{"formula": "Hg3PbS2Te2", "sg": "R3m, rhombohedral", "xc": "vdW-DF2", "remark": "doubtful: differences from other cells or methods may come from unequal k-meshes, smearings or other settings; without LO-TO splitting", "top zone-centre optical mode [1/cm]": 193}
{"formula": "Mg2CdZnS4", "sg": "R3m", "xc": "PET-MAD-S 1.6 (machine-learned potential)", "remark": "without LO-TO splitting", "top zone-centre optical mode [1/cm]": 376}
{"formula": "Al3InAsSb3", "sg": "R3m, rhombohedral", "case": "using the GaAl3AsSb3 cell parameters", "xc": "DFT (PBEsol)", "remark": "without LO-TO splitting", "top zone-centre optical mode [1/cm]": 365}
{"formula": "SnSi5", "sg": "Imm2, orthorhombic", "xc": "PET-OMAD-S (machine-learned potential)", "remark": "without LO-TO splitting", "top zone-centre optical mode [1/cm]": 488}
{"formula": "ZnBe3SeTe3", "sg": "Pm, monoclinic", "case": "-1% (100) biaxial strain", "xc": "GFN1-xTB (tight binding)", "remark": "without LO-TO splitting", "top zone-centre optical mode [1/cm]": 668}
{"formula": "ZrHf2N", "sg": "Cmmm, orthorhombic", "case": "uniaxial strain ∥ [010]: +2.4%, transverse dimensions constant", "xc": "DFT (PBEsol)", "remark": "without LO-TO splitting", "top zone-centre optical mode [1/cm]": 621}
{"formula": "TiVCr4", "sg": "F-43m", "xc": "HSE06 hybrid DFT", "remark": "without LO-TO splitting", "top zone-centre optical mode [1/cm]": 455}
{"formula": "In2ZnAu2Se4S", "sg": "Cm, monoclinic", "xc": "PET-OMat-S (machine-learned potential)", "remark": "without LO-TO splitting", "top zone-centre optical mode [1/cm]": 297}
{"formula": "As4S5", "sg": "P21/m", "case": "at 1 GPa", "xc": "rVV10", "remark": "without LO-TO splitting", "top zone-centre optical mode [1/cm]": 352}
{"formula": "Au3AsTe4", "sg": "I-42m, tetragonal", "case": "(001) plane strained biaxially by +2.25%, remaining dimensions unchanged", "xc": "r2SCAN meta-GGA", "remark": "without LO-TO splitting", "top zone-centre optical mode [1/cm]": 156}
{"formula": "Mn2Sr2OS2F2", "sg": "I4/mmm, tetragonal", "xc": "r2SCAN meta-GGA", "remark": "without LO-TO splitting", "top zone-centre optical mode [1/cm]": 485}
{"formula": "MoZnN2", "sg": "P63/mmc, hexagonal", "xc": "DFT (PBEsol)", "remark": "without LO-TO splitting", "top zone-centre optical mode [1/cm]": 726}